DFT results

Compound & Case & Functional & Remark & Isotropic ²⁹Si hyperfine coupling a [MHz] & Axial ²⁹Si hyperfine coupling b (A∥ = a + 2b) [MHz] \\
\hline
4H-SiC & nearest-neighbor Va$_{C}$–Sc$_{Si}$ pair, 4H polytype, charge 0, spin 1/2, on the hexagonal site of C and the quasi-cubic site of Si, about Cs symmetry, nucleus: Si with 4 C at 1.88 to 1.91 Å, 3.0 Å from the atom with the most spin & HSE & the isotropic part lacks core polarization & -30.6 & -3.46 \\
c-Si & W$_{Si}$, charge -1, spin 1/2, about D2d symmetry, nucleus: Si with 4 Si at 2.35 to 2.36 Å, 7.71 Å from the atom with the most spin, mean of 4 alike & DD-PBE0 on HSE06 geometries & the isotropic part lacks core polarization & -3.09 & -0.18 \\
beta-Si$_3$N$_4$ & Rh$_{i}$, charge -2, spin 1/2, about C3h symmetry, nucleus: Si with 4 N at 1.77 to 1.85 Å and 1 Rh at 2.47 Å, 2.47 Å from the atom with the most spin, mean of 3 alike & PBEsol on HSE06 geometries & this charge is never the stable one; the isotropic part lacks core polarization & -23.7 & -5.14 \\